First-principles data

compound  space group  system  method  remark  result  experiment
Hf2VN3  P21/m  -  DFT (PBEsol)  -  ΔHf -1.68 eV per atom  -
AuCu3-type Bi₃La  -  -  WC  doubtful  mean carrier speed at the Fermi energy 8.124 10⁵ m/s  -
AuNi3In2  P-6m2  -  MACE-MPA-0 (machine-learned potential)  -  ΔHf -0.13 eV per atom  -
hexagonal TiLi₈O₆  P6₃cm, hexagonal  on the lattice of Li8SiO6  PBE+U  -  calculated minimum direct band gap 4.577 eV  -
h-MgO  P63/mmc  +2.25% uniaxial strain along [0001]  MACE-MPA-0 (machine-learned potential)  -  E_strained − E_unstrained 3.392 meV per atom; uniaxial normal stress (compression negative) 4.154 GPa  -
hexagonal BiAuSr  P6₃/mmc, hexagonal  -1% biaxial strain in the (10-10) plane  DFT (PBE)  -  E_strained − E_unstrained 1.439 meV per atom; mean in-plane normal stress in the tension-positive convention -0.700 GPa  -
rhombohedral SnGe  R3̄m, rhombohedral  -  DFT (PBE)  -  a-axis lattice constant 4.388 angstrom; unit cell dimension c 21.86 angstrom; ρ 5.230 g/cc; average distance from each atom to its closest neighbor 2.662 angstrom; shortest Sn nearest-neighbor distance 2.690 angstrom  -
zinc-blende ZnS  F-43m  -  GW (G0W0 from LDA)  -  calculated bandgap energy 3.35 eV  band gap 3.6 eV (sphalerite, at Γ)